Calculated properties

Q: What does r2SCAN meta-GGA give for a Ga atom (bonded to 4 O; 3.41 Å from the defect) at an O vacancy (charge 0; the missing O was bonded to 1 In and 3 Zn; nearest metals Zn at 1.5 Å, Zn at 1.7 Å, Zn at 1.8 Å, In at 2.3 Å and Zn at 3.3 Å) in a-In–Ga–Zn–O with cation ratio In:Ga:Zn = 1:1:4 (remark: not checked against measurements; a learned potential made the glass; with the core hole its sign may differ)?
A: The initial-state chemical shift of the Ga 1s binding energy from its mean in the defect-free film is 0.06 eV and the defect-induced initial-state shift in the Ga 1s binding energy of the same atom is 0.03 eV.